Computed values

We ran HISS on the (11-20) surface of InAl4As4Sb (R3m) (8.3 Å film) and found that its theoretical energy gap is 1.86 eV.
When Ga5N2P3(1 0 0) surface (Imm2, #44) (t_film = 3.6 Å) is calculated with HSEsol, the theoretical energy gap is 2.96 eV.
We ran DFT (r2SCAN) on MgCdZnSe3 (Imm2) and found that its theoretical energy gap is 1.85 eV.
When the (10-11) surface of Hf2Zr3N4 (P-3m1) (8.2 Å film) is calculated with DFT (LDA), the theoretical energy gap is 0.00 eV.
We ran DFT (r2SCAN) on NiScMg(1 1 0) surface (P4/mmm, #123) (t_film = 4.5 Å) and found that its theoretical energy gap is 0.00 eV.
We ran PBEsol+DMFT on CrLiCs2Br6(10-10) surface (P-3m1, #164) (t_film = 6.4 Å) and found that its theoretical energy gap is 1.74 eV.
When Al12V(0 0 1) surface (Im-3, #204) (t_film = 11.3 Å) is calculated with DFT (LDA), the theoretical energy gap is 0.00 eV.
When SbAs3Se8 (Cm, #8) is calculated with rev-vdW-DF2, the theoretical energy gap is 0.30 eV.